Within SevenNet-0 (machine-learned potential), the (111) face of L12 VRh3 (4.3 Å film) is found to have an E_surf of 1.8 J/m².
The (010) surface of Sr4O3F2 (C2/m) (7.2 Å film) was studied in DFT-r2SCAN, where its E_surf equals 1.0 J/m².
Within DFT-PBEsol, the (110) face of ZrRuCoGa (F-43m, no. 216) (6.5 Å film) is found to have an E_surf of 2.2 J/m².
The (11-20) face of RbGeVCl6 (P312, no. 149) (9.8 Å film) was studied in DFT-r2SCAN (remark: doubtful: the cell isn't fully relaxed), where its E_surf equals 0.1 J/m².
The (100) face of Mg2ScZn (I4/mmm, no. 139) (6.8 Å film) was studied in r2SCAN+D3(BJ) (remark: doubtful: it includes the strain energy of another functional's geometry), where its E_surf equals 1.3 J/m².
The (10-11) face of Pt2NiIn4 (R-3m, no. 166) (7.2 Å film) was studied in BEEF-vdW (remark: doubtful: it includes the strain energy of another functional's geometry), where its E_surf equals 0.7 J/m².
The (010) face of Cu2HgGeS3Te (Cm, no. 8) (7.9 Å film) was studied in BEEF-vdW (remark: doubtful: it includes the strain energy of another functional's geometry), where its E_surf equals 0.3 J/m².
Within DFT-HSE06, the (010) face of Cd4HgSeTe4 (Cm, no. 8) (4.5 Å film) is found to have an E_surf of 0.2 J/m².